Calculated properties

With LAK on r2SCAN geometries, we obtain for a Ga atom (bonded to 5 O; 3.26 Å from the defect) at an O vacancy (charge +2; the missing O was bonded to 3 In and 1 Ga; nearest metals Ga at 2.1 Å, In at 2.3 Å, In at 2.6 Å, In at 2.6 Å and Ga at 3.3 Å) in a-InGaZnO4 (low density, 5.53 g/cc) (remark: such values missed their lab check; a learned potential made the glass; includes a lasting rearrangement of the glass; the sign means little, as η is near 1) a C_Q(⁷¹Ga) of 11.0 MHz.